DFT results

When an O atom (bonded to 1 In and 2 Ga at 1.82 to 2.25 Å) in amorphous InGaZnO4 (cooled at 270 K/ps) (defect-free, quenched sample 2) is calculated with LAK on r2SCAN geometries (remark: such values missed their lab check; a learned potential made the glass), the NQCC C_Q for ¹⁷O is 4.24 MHz.